First-principles data

Formula	Space group	Case	Functional	Result
α-Al2O3	-	platinum-for-aluminum substitution (Pt_Al), charge 0, spin 1/2, about C1 symmetry, nucleus: O with 3 Al at 1.80 to 1.92 Å and 1 Pt at 2.14 Å, 2.14 Å from the atom with the most spin	PBEsol on HSE06 geometries	isotropic hyperfine parameter a for ¹⁷O -91.9 MHz; anisotropic ¹⁷O hyperfine coupling constant b (A∥ = a + 2b) -24.5 MHz; oxygen-17 quadrupole coupling constant (QCC) 2.53 MHz; N↑ − N↓ in the atom's Voronoi cell 0.149 electrons
monoclinic HfO2	P21/c, monoclinic	palladium-for-hafnium substitution (Pd_Hf), charge -1, spin 1/2, about C1 symmetry, nucleus: O with 2 Hf at 1.99 to 2.06 Å and 1 Pd at 2.22 Å, 2.22 Å from the atom with the most spin	PBEsol on HSE06 geometries	isotropic hyperfine parameter a for ¹⁷O -86.1 MHz; anisotropic ¹⁷O hyperfine coupling constant b (A∥ = a + 2b) -21.5 MHz; oxygen-17 quadrupole coupling constant (QCC) -3.23 MHz; N↑ − N↓ in the atom's Voronoi cell 0.144 electrons
baddeleyite (ZrO2)	-	vacancy–niobium complex (V_O–Nb_Zr), charge +2, spin 1/2, on the O site with 3 Zr at a mean 2.09 Å, about C1 symmetry, nucleus: O with 3 Zr at 2.07 to 2.11 Å, 3.64 Å from the atom with the most spin	HSE06	isotropic hyperfine parameter a for ¹⁷O -4.18 MHz; anisotropic ¹⁷O hyperfine coupling constant b (A∥ = a + 2b) -1.21 MHz; oxygen-17 quadrupole coupling constant (QCC) -0.98 MHz; η 0.81; N↑ − N↓ in the atom's Voronoi cell 0.015 electrons; integrated s spin density inside the atomic PAW sphere 0.001 electrons
ordered Hf0.5Zr0.5O2	Pc, monoclinic	vacancy–tungsten complex (V_O–W_Hf), polar orthorhombic phase, Hf and Zr in alternate (001) planes, charge +3, spin 1/2, on the O site with 2 Hf and 2 Zr at a mean 2.19 Å, about C1 symmetry, nucleus: O with 1 W at 2.07 Å, 1 Hf at 2.23 Å and 2 Zr at 2.26 to 2.52 Å, 2.07 Å from the atom with the most spin	PBEsol on HSE06 geometries	isotropic hyperfine parameter a for ¹⁷O -1.75 MHz; anisotropic ¹⁷O hyperfine coupling constant b (A∥ = a + 2b) -7.12 MHz; oxygen-17 quadrupole coupling constant (QCC) 1.15 MHz; N↑ − N↓ in the atom's Voronoi cell 0.065 electrons